Calculated properties

At the ωB97X-D3(BJ) level, gaseous TeOF4⁺ (doublet, cation of: tetrafluorooxotellurium) shows a Te-O distance of 1.885 Å, a shortest Te-F distance (center to ligand) of 1.796 Å, a longest Te-F distance (center to ligand) of 1.817 Å, a smallest F-Te-F angle of 92 degrees, a largest F-Te-F angle of 175 degrees and a smallest F-Te-O angle of 87 degrees.